Computed values

Q: What does r2SCAN+rVV10 on rescaled PBEsol geometries give for (0001) cleavage through a layer of substitutional Bi on Co sites in hexagonal Co (P63/mmc) (4.78 Bi per nm² or 1 per 4 primitive cells of the plane, neutral cell, cut between atomic planes 1.98 Å apart) (remark: not checked against measurements)?
A: The change in rigid work of separation per Bi atom relative to the pure crystal is -2.22 eV, the peak tensile stress in unrelaxed cleavage, approximated by the stress at PBEsol's peak-stress opening is 22.9 GPa and the estimated change in peak cohesive stress (σ_max − σ_max,pure)/σ_max,pure at the PBEsol peak-traction opening is -37.8 %.